C dangling-bond centre (C adatom over second-layer C, three Si neighbours) near the SiO₂ interface of polar-face 4H-SiC, 0.5 Å into the amorphous SiO2 from interface 1, the Si face, (0001), of 4H-SiC against SiO2, total charge 0, reaction: among the atoms of C• + H2O, a step that breaks Si-C and O-H and forms C-H; HISS (remark: one path at one site in one model; a more direct path may be much lower; not checked against measurements); energy at the top of the minimum-energy path relative to the unreacted neutral dangling bond and isolated H₂O: 0.11 eV